| crystal | space group | measured | functional | result |
|---|---|---|---|---|
| orthorhombic MnO | Iba2 | MnO (manganosite, Fm-3m): density = 5.36 g/cm³ | r²SCAN+U | ρ 4.23 g/cc; E$_{compound}$ − E$_{competing}$ phases 61 meV atom⁻¹ |
| Mo5Te7Se3 | Cm | - | r²SCAN+rVV10 | ρ 7.28 g/cc; E$_{compound}$ − E$_{competing}$ phases 16 meV atom⁻¹; cohesive energy 4.13 eV/atom |